Computed values

- La2CuFeO6 in P2_1/c: r2SCAN+U m(Cu) -0.90 μB, m(Fe) 3.76 μB
- CaMnGe2O7 in C2: r2SCAN+U m(Mn) 2.61 μB
- Ni2Pd8Zn in C2/m: r2SCAN meta-GGA m(Ni) 1.17 μB
- FeNiIrZn in I-4m2: r2SCAN meta-GGA m(Fe) 3.25 μB, m(Ni) 0.69 μB, m(Ir) 0.53 μB